Calculated properties

When MgCdSTe in R3m is calculated with revTPSS, the heat of formation is -0.80 eV/atom.
We ran SevenNet-l3i5 (machine-learned potential) on MoAu₂Cu in P4mm and found that its elastic stiffness constant C44 is 19.57 GPa, its Poisson's ratio (Voigt–Reuss–Hill average) is 0.417, its longitudinal wave speed cL in a polycrystal is 3.627 km s⁻¹, its S-wave velocity of the polycrystalline material is 1.369 km s⁻¹ and its elastic Debye temperature θD is 183.5 K.
When Ge₄PbC₃ in P3m1 (keeping the Ge₄SnC₃ lattice) is calculated with DFT-r2SCAN (remark: without LO-TO splitting), the maximum zone-center phonon frequency (no LO-TO splitting) is 823 1/cm.
When HfRhBi in F-43m (on the lattice of HfRhSb) is calculated with DFT (LDA) (remark: doubtful), the static dielectric constant is 22.8.